Computed values

calcium cobalt ruthenium boride CaCoRu$_2$B$_2$ (Cmmm, orthorhombic) | r2SCAN | Drude plasma frequency: 3.29 eV | root mean square (RMS) electron velocity on the Fermi surface: 3.30 ×10⁵ m/s | figure of merit ρ$_{0λ}$: 17.2 ×10⁻¹⁶ Ω m² | lowest Drude plasma frequency: 2.91 eV | largest principal value of ω$_p$: 3.47 eV | figure of merit ρλ along the optimal transport axis: 15.0 ×10⁻¹⁶ Ω m²
Au$_2$Rb$_6$OF (R$\bar{3}$m, rhombohedral) | r2SCAN+rVV10 | Drude plasma frequency: 1.56 eV | root mean square (RMS) electron velocity on the Fermi surface: 2.75 ×10⁵ m/s | figure of merit ρ$_{0λ}$: 60.3 ×10⁻¹⁶ Ω m² | lowest Drude plasma frequency: 0.97 eV | largest principal value of ω$_p$: 1.78 eV | figure of merit ρλ along the optimal transport axis: 48.7 ×10⁻¹⁶ Ω m²
Ce$_5$Ge$_3$C (Pm, monoclinic) | r2SCAN | Drude plasma frequency: 0.56 eV | root mean square (RMS) electron velocity on the Fermi surface: 0.57 ×10⁵ m/s | figure of merit ρ$_{0λ}$: 110 ×10⁻¹⁶ Ω m² | lowest Drude plasma frequency: 0.48 eV | largest principal value of ω$_p$: 0.64 eV | figure of merit ρλ along the optimal transport axis: 86.3 ×10⁻¹⁶ Ω m²
intermetallic Sr$_2$Ir$_3$AgSn$_4$ (P$\bar{4}$m2, tetragonal) | r2SCAN | Drude plasma frequency: 3.73 eV | root mean square (RMS) electron velocity on the Fermi surface: 4.52 ×10⁵ m/s | figure of merit ρ$_{0λ}$: 17.1 ×10⁻¹⁶ Ω m² | lowest Drude plasma frequency: 2.54 eV | largest principal value of ω$_p$: 4.20 eV | figure of merit ρλ along the optimal transport axis: 13.6 ×10⁻¹⁶ Ω m²